When hydrolytic cleavage of the germanium–oxygen bond of the GeO₂ model compound Ge(OGeH₃)₂(OH)-OGeH₃ by H₃O⁺ in aqueous acid (3 added explicit waters, c(etchant) = 1 mol/L, along the associative path) is calculated with LC-ωPBE-D3(BJ)/SMD//B3LYP-D4 (remark: this method missed its lab check; in ωB97M-V/SMD it lies below a neighboring minimum, so is no barrier from that side; probably too high, as the hydronium must stay beside the bond), the TS2 free energy referenced to the free reactants (H-transfer step, T = 25 °C) is 49.7 kJ mol⁻¹.
When neutral aqueous hydrolysis of Ge(OH)₃–OGe(OH)₃ (a cluster mimicking GeO₂) at the Ge–O bond (pure water, 2 explicit water molecules added, via the associative pathway) is calculated with r²SCAN-D4/SMD//B3LYP-D4 (remark: this method missed its lab check; in ωB97M-V/SMD it lies below a neighboring minimum, so is no barrier from that side), the relative Gibbs energy of TS2 (2 H transfers, 25 °C, separated reactants = 0) is 33.0 kJ mol⁻¹ and the Gibbs energy ΔG at 25 °C of the third TS referenced to the separated reactants (Ge–O bond rupture accompanied by 2 hydrogen transfers) is 37.2 kJ mol⁻¹.
When aqueous Si-N scission with the H₃PO₄/H₃O⁺ pair as the etchant (Si(CH₂SiH₃)(OH)₂-NHSiH₃ cluster for SiCN) (extra explicit H2O: 3, etchant: 1 mol/L, preassociated, mechanism: associative) is calculated with r²SCAN-D4/SMD//B3LYP-D4 (remark: this method missed its lab check; in ωB97M-V/SMD it lies below a neighboring minimum, so is no barrier from that side), the ΔG‡(TS2) with respect to the separated reactants for Si–N bond scission at 25 °C is 7.5 kJ mol⁻¹.
We ran PBE0-D3(BJ)/SMD//B3LYP-D4 on the aqueous cleavage of the Si-H bond of SiH(NH2)2-H (a cluster model of hydrogen-rich nitride or polysilazane) by water (pure water, 3 explicit water molecules added, via the associative pathway) (remark: this method missed its lab check; in ωB97M-V/SMD it lies below a neighboring minimum, so is no barrier from that side) and found that its relative Gibbs energy of TS2 (2 H transfers, 25 °C, separated reactants = 0) is 38.9 kJ mol⁻¹.
We ran ωB97M-V/C-PCM//B3LYP-D4 on the aqueous cleavage of the Si-Si bond of Si(OH)F-Si on an edge of a ten-atom cage cut from silicon and capped with H, as on a (100) face (a cluster model of silicon) by acid hydrolysis with H3O⁺ (3 added explicit waters, c(etchant) = 1 mol/L, along the associative path) (remark: this method missed its lab check; in ωB97M-V/SMD it lies below a neighboring minimum, so is no barrier from that side; probably too high, as the hydronium must stay beside the bond) and found that its TS2 free energy referenced to the free reactants (H-transfer step, T = 25 °C) is 107.0 kJ mol⁻¹ and its relative Gibbs energy of TS4 (2 H transfers, 25 °C, separated reactants taken as zero) is 131.9 kJ mol⁻¹.
When the reaction Ge(GeH₃)(OH)₂-GeH₃ + H2O (Ge-Ge cleavage, aqueous, Ge cluster model) (microsolvated by 2 additional waters, in pure water, direct adduct-free channel) is calculated with LC-ωPBE-D3(BJ)/SMD//B3LYP-D4 (remark: this method missed its lab check; in ωB97M-V/SMD it lies below a neighboring minimum, so is no barrier from that side), the TS2 free energy referenced to the free reactants (H-transfer step, T = 25 °C) is 136.3 kJ mol⁻¹.
We ran PBE0-D3(BJ)/SMD//B3LYP-D4 on the aqueous cleavage of the Si-O bond of Si(OSi(OH)3)2(OH)-OSi(OH)3 (a cluster model of SiO2) by water (helped by H3PO4) (3 added explicit waters, c(etchant) = 1 mol/L, along the associative path) (remark: this method missed its lab check; in ωB97M-V/SMD it lies below a neighboring minimum, so is no barrier from that side) and found that its TS2 free energy referenced to the free reactants (H-transfer step, T = 25 °C) is 59.1 kJ mol⁻¹.
When the aqueous cleavage of the Ge-Ge bond of Ge(GeH3)(OH)F-GeH3 (a cluster model of germanium) by HF2⁻ (3 further explicit waters, etchant at 1 mol/L, associative path) is calculated with LC-ωPBE-D3(BJ)/SMD//B3LYP-D4 (remark: this method missed its lab check; no saddle was found, so a constrained structure stands in for it), the ΔG_TS2 (Ge-Ge breaking, T = 25 °C, relative to the free reactants) is 145.4 kJ mol⁻¹.
We ran PBE0-D3(BJ)/SMD//B3LYP-D4 on Si–Si bond rupture by NH₃ in an aqueous medium for silicon modeled as SiH₃-SiH₃ (microsolvated by 3 additional H2O, c(etchant) = 1 mol/L, direct path without an adduct) (remark: this method missed its lab check; no saddle was found, so a constrained structure stands in for it) and found that its Gibbs free energy of TS2 (Si–O bond formation) relative to the separated reactants at 25 °C is 142.8 kJ mol⁻¹.
When Si–O bond cleavage in SiF₃-OSiH₃ (a cluster model of SiO₂) by F⁻ in aqueous solution (no additional explicit waters, 1 M etchant, associative pathway) is calculated with ωB97M-V/C-PCM//B3LYP-D4 (remark: this method missed its lab check; no saddle was found, so a constrained structure stands in for it; with so few waters the separated reactants lie too high, so the etchant seems too reactive), the ΔG‡(TS2) with respect to the separated reactants for Si–O bond scission at 25 °C is 51.2 kJ mol⁻¹.
We ran PBE0-D3(BJ)/SMD//B3LYP-D4 on the aqueous cleavage of the Si-Ge bond of SiH-Ge at a corner of a ten-atom cage cut from silicon and capped with H, as on a (111) face, with Si elsewhere (a cluster model of SiGe) by HF (3 added explicit waters, c(etchant) = 1 mol/L, along the associative path) (remark: this method missed its lab check; no saddle was found, so a constrained structure stands in for it) and found that its ΔG‡(TS2) with respect to the separated reactants for Si–Ge bond scission at 25 °C is 119.8 kJ mol⁻¹.
We ran ωB97M-V/C-PCM//B3LYP-D4 on the aqueous cleavage of the Ge-Si bond of GeH(SiH3)(OH)-SiH3 (a cluster model of SiGe) by water (helped by H3PO4) (3 further explicit waters, etchant at 1 mol/L, direct path with no adduct) (remark: this method missed its lab check; in ωB97M-V/SMD it lies below a neighboring minimum, so is no barrier from that side) and found that its TS2 free energy referenced to the free reactants (H-transfer step, T = 25 °C) is 172.4 kJ mol⁻¹ and its ΔG‡ of TS3 (step with 2 H transfers) with respect to the separated reactants at 25 °C is 170.5 kJ mol⁻¹.
We ran LC-ωPBE-D3(BJ)/SMD//B3LYP-D4 on the aqueous cleavage of the Si-N bond of Si(NH2)2(OH)-NHSiH3 (a cluster model of silicon nitride) by water (1 further explicit water, in pure water, associative path) (remark: this method missed its lab check; in ωB97M-V/SMD it lies below a neighboring minimum, so is no barrier from that side) and found that its TS2 free energy referenced to the free reactants (H-transfer step, T = 25 °C) is 39.6 kJ mol⁻¹ and its TS3 free energy referenced to the free reactants (H transfer, 25 °C) is 38.4 kJ mol⁻¹.
We ran ωB97M-V/C-PCM//B3LYP-D4 on the aqueous cleavage of the Ge-Ge bond of Ge(OH)-Ge at a corner of a ten-atom cage cut from germanium and capped with H, as on a (111) face (a cluster model of germanium) by HF (3 added explicit waters, c(etchant) = 1 mol/L, along the associative path) (remark: this method missed its lab check; no saddle was found, so a constrained structure stands in for it) and found that its ΔG_TS2 (Ge-Ge breaking, T = 25 °C, relative to the free reactants) is 138.2 kJ mol⁻¹.
When the aqueous cleavage of the Sn-O bond of Sn(OH)F2-OSn(OH)3 (a cluster model of SnO2) by H3PO4 (3 further explicit waters, etchant at 1 mol/L, a path on which the metal first binds the new group) is calculated with r²SCAN-D4/SMD//B3LYP-D4 (remark: this method missed its lab check; no saddle was found, so a constrained structure stands in for it; includes the metal's uptake of water; the metal may hold too few waters; forms with a further bridge, which can be much lower, were left out), the ΔG‡(TS2) with respect to the separated reactants for Sn–O bond scission at 25 °C is -118.2 kJ mol⁻¹.
When Si–O scission (cluster: Si(CH₃)F₂-OSiH₃, model for: low-k SiCOH, etchant: aq. F⁻) (3 added explicit waters, c(etchant) = 1 mol/L, along the associative path) is calculated with r²SCAN-D4/SMD//B3LYP-D4 (remark: this method missed its lab check; no saddle was found, so a constrained structure stands in for it), the ΔG‡(TS2) with respect to the separated reactants for Si–O bond scission at 25 °C is 65.7 kJ mol⁻¹.
We ran ωB97M-V/C-PCM//B3LYP-D4 on the aqueous H₂O₂/F⁻ oxidation of the Si-C bond of the cluster Si(OH)₂F-CH₂SiH₃, modelling SiC or SiCO (microsolvated by 3 additional waters, 1 M etchant with its components preassociated, oxidation via a stepwise route) (remark: this method missed its lab check; probably too high, as this functional overestimates saddles with a long O-O bond) and found that its Gibbs energy of TS II relative to the separated reactants, C–O bond formation, Si–C bond cleavage, O–O bond cleavage and H transfer, 25 °C is 141.3 kJ mol⁻¹.
When the aqueous cleavage of the Si-H bond of SiH(CH3)2-H (a cluster model of hydrogen-rich SiC or SiCO) by F⁻ (3 added explicit waters, c(etchant) = 1 mol/L, along the associative path) is calculated with ωB97M-V/SMD//B3LYP-D4 (remark: this method missed its lab check; in ωB97M-V/SMD it lies below a neighboring minimum, so is no barrier from that side), the ΔG‡(TS2) with respect to the separated reactants for Si–H bond scission at 25 °C is 92.0 kJ mol⁻¹.
We ran ωB97M-V/C-PCM//B3LYP-D4 on the aqueous cleavage of the Ge-O bond of GeH2(GeH3)-OH (a cluster model of germanium) by F⁻ (3 added explicit waters, c(etchant) = 1 mol/L, along the associative path) (remark: this method missed its lab check; no saddle was found, so a constrained structure stands in for it; in ωB97M-V/SMD it lies below a neighboring minimum, so is no barrier from that side) and found that its ΔG‡(TS2) with respect to the separated reactants for Ge–O bond scission at 25 °C is 85.3 kJ mol⁻¹.
When Si-O bond scission in Si(CH₃)₂(OH)-OSiH₃ (low-k SiCOH cluster model) by aqueous HF₂⁻ in the presence of NH₄⁺ (extra explicit H2O: 3, etchant: 1 mol/L, preassociated, mechanism: associative) is calculated with ωB97M-V/C-PCM//B3LYP-D4 (remark: this method missed its lab check; in ωB97M-V/SMD it lies below a neighboring minimum, so is no barrier from that side), the G(TS2) − G(separated reactants) for Si–O bond breaking with H transfer at 25 °C is 67.1 kJ mol⁻¹.
We ran PBE0-D3(BJ)/SMD//B3LYP-D4 on the aqueous cleavage of the Si-O bond of Si(OH)3-OB(OH)3⁻ (a cluster model of borosilicate glass) by F⁻ with NH4⁺ (3 further explicit waters, etchant at 1 mol/L, its parts already together, associative path) (remark: this method missed its lab check; in ωB97M-V/SMD it lies below a neighboring minimum, so is no barrier from that side) and found that its TS2 free energy referenced to the free reactants (H-transfer step, T = 25 °C) is 35.3 kJ mol⁻¹.
When the cleavage by aqueous H₃PO₄ of the Si-O bond of the Si(OH)₂-O unit in cyclic Si(OH)₂O(SiH₂O) (a model cluster for strained SiO₂) (3 added explicit waters, c(etchant) = 1 mol/L, along the associative path) is calculated with ωB97M-V/SMD//B3LYP-D4 (remark: this method missed its lab check; no saddle was found, so a constrained structure stands in for it), the G_rel of the second TS (Si–O bond rupture with 3 H transfers, 25 °C, isolated reactants = 0) is 15.1 kJ mol⁻¹.
When the wet-etch step in which aqueous NH₂O⁻ breaks the Si-Ge bond of the SiGe cluster model SiH₃-GeH₃ (3 added explicit waters, c(etchant) = 1 mol/L, along the associative path) is calculated with r²SCAN-D4/SMD//B3LYP-D4 (remark: this method missed its lab check; no saddle was found, so a constrained structure stands in for it), the ΔG‡(TS2) with respect to the separated reactants for Si–Ge bond scission at 25 °C is 23.2 kJ mol⁻¹.
We ran LC-ωPBE-D3(BJ)/SMD//B3LYP-D4 on the aqueous cleavage of the Si-O bond of Si(OH)3-OC(O)CH3 (a cluster model of deposited SiO2) by water (helped by H3PO4) (3 added explicit waters, c(etchant) = 1 mol/L, along the associative path) (remark: this method missed its lab check; in ωB97M-V/SMD it lies below a neighboring minimum, so is no barrier from that side) and found that its TS2 free energy referenced to the free reactants (H-transfer step, T = 25 °C) is 30.5 kJ mol⁻¹.